Calculated properties

an Ag adatom on bare AlN(10-10) was studied in PBEsol (remark: the same calculation in r2SCAN+rVV10 missed its lab check on metal adatoms), where its adsorption energy from the free atom (negative if bound) equals -1.577 eV.

the aqueous conversion of [Cd(H2PO4)(H2O)5]⁺ (octahedral, singlet, ligand bound by 1 phosphoryl O, protonated at phosphoryl O ×2) to [Cd(H2PO4)(H2O)4]⁺ (octahedral, singlet, ligand bound by 2 phosphoryl O, protonated at phosphoryl O ×2) (balanced by liquid water; ligand, in any protonation state: phosphate) was studied in r2SCAN-D4/SMD//B3LYP-D4 with no outer waters (remark: not checked against measurements), where its standard Gibbs energy change at 25 °C equals 10.9 kJ/mol.

Within HSE06 on r2SCAN+rVV10 geometries, monoclinic (P21/c) HfO2 with Ba on 3.12% of the cation sites and compensating vacancies on 1.56% of the O sites (stress-free, one quasi-random Hf31BaO63 cell) (remark: not checked against measurements) is found to have an energy relative to the polar Pca21 phase of -52.6 meV per formula unit.

Within optB88-vdW//rev-vdW-DF2, splitting of chemisorbed CH3NCH2 into adsorbed CH3NCH and a hydrogen adatom on Si-terminated NiSi2(111) (remark: not checked against measurements) is found to have a reaction energy (each species adsorbed separately) of 0.35 eV.

Within r2SCAN ΔSCF on r2SCAN+rVV10 geometries, a surface Si atom (bonded to 4 O, and to S of the adsorbate; 1.5 Å below the adsorbate-free surface's top heavy atom) beside intact adsorbed HexSH on dried amorphous SiO2, with strained, exposed Si and 1.4 free OH per nm² (coverage 0.69 per nm²) (remark: its lab check passed, but had no case like this; one small patch, and a learned potential made the glass; the surface is metastable, as it has a lower form) is found to have a core-level Si 2p3/2 binding energy (from the vacuum level of the adsorbate-free surface, calibrated to one measured line) of 109.20 eV, a core-level Si 2p3/2 binding-energy shift (relative to the substrate's own line) of 0.39 eV, an initial-state part of the Si 2p3/2 shift (relative to the substrate's own line) of 0.86 eV and a final-state (screening) part of the Si 2p3/2 shift (relative to the substrate's own line) of -0.47 eV.

Within r2SCAN + one-dimensional multiphonon theory with HSE06 coupling, the Ag_Hf defect in monoclinic hafnium oxide (overall spin moment 0 μB when the defect charge is -1, 1 μB when it is -2) (remark: the host also self-traps holes; other routes probably dominate; such values missed their lab check badly, and real capture can be far faster) is found to have a direct multiphonon capture cross-section at 300 K (hole capture at charge -2) of 4.8e-15 cm².

A Ga atom (bonded to 4 O at 1.83 to 1.98 Å) in amorphous InGaZnO4 with a low mass density of 5.53 g cm⁻³ (defect-free, melt-quenched sample 6) was studied in HSE06 on r2SCAN geometries (remark: such values missed their lab check; a learned potential made the glass), where its quadrupole coupling C_Q of ⁷¹Ga equals 22.0 MHz.

an isolated pair of neutral P and Ag atoms (lowest electronic state found, head-on collision, by centre-of-mass energy) was studied in scalar-relativistic r2SCAN (remark: not checked against measurements), where its distance of closest approach (at 1000 eV) equals 0.546 Å and its distance of closest approach (at 3000 eV) equals 0.3722 Å.